{"formula": "Fe3 Pd1 Pt2", "sg": "P3m1", "xc": "WC", "net magnetic moment [μB per atom]": 1.63}